derived from HSE06, and from the study of self-trapping (r²SCAN, with the carrier's self-interaction removed), with any spin-orbit correction predicts that Al5InZn4S12 [P1] has a computed Eg (incl. any SOC shift) − STH level depth of 2.15 eV. r²SCAN+rVV10 predicts that Hg3Y2Na2 [I4/mmm] has a density of 7.51 g/cm3, a decomposition energy (negative if stable) of 28 meV atom⁻¹, a cohesion energy of 2.28 eV atom⁻¹ and a DOS at the Fermi level of 0.61 per eV per atom. the study of doping limits (r²SCAN+rVV10, against HSE06's band edges) gives Li2MgAl4Te8 [P-4] a lowest Fermi level attainable by p-type doping, referenced to the VBM of 0.90 eV, an n-type Fermi-level pinning position below the conduction band edge of 1.34 eV and a lower of the two doping limits, each measured into the gap from its band edge of 0.90 eV. r²SCANh gives KNaLa2Ag(BO3)3 [Ima2] an atomic volume of 13.1 Å3/atom. r²SCAN+rVV10 gives the (0001) surface plane of Th6SrNa6F30 [R-3] a vacuum work function of 2.13 eV. HSE06 predicts that TaBi3O7 [C222_1] has an atomic volume of 14.8 Å3/atom. r²SCAN+rVV10 gives the (21-31) surface plane of Sr6P3N [R-3] a surface energy per unit area of 0.69 J/m². r2SCAN gives the (110) surface of Ba16CaPt7O24 [Amm2] (remark: perhaps lowered by a distortion) a surface energy per unit area of 1.52 J/m². r2SCAN predicts that interstitial H in Hf3ZrN4 [Pm-3m] (remark: sensitive to the k-mesh) has an E_bind (single H interstitial) of -1.46 eV. r2SCAN predicts that Al4Zn2Co [Cmcm] has an atomic volume of 14.2 Å3/atom. HSE06 gives IrGa24In7O48 [P1] a net magnetization of 0.00 Bohr magnetons per atom. r²SCAN+rVV10 gives the (010) surface plane of Ba2TlF5 [Cm] a surface energy per unit area of 0.43 J/m². r²SCAN+rVV10 gives MgCa4TeSe4 [I4/m] a static permittivity εs in the screened Coulomb potential of a point charge of 14.6. r²SCAN+U gives V3Ca5O13 [P-3] a shear modulus G of 26 GPa and a Young modulus of 69 GPa. PBEsol gives AgW3V5Ti [P4/nmm] a shear modulus G of 48 GPa and a Young modulus of 133 GPa. r²SCAN, with faces that a learned potential relaxed and DFT didn't gives Ti14Ge3N12 [P-6m2] an E_form of a 5 nm particle from MLFF-relaxed slabs not re-relaxed in DFT of -1.500 eV atom⁻¹.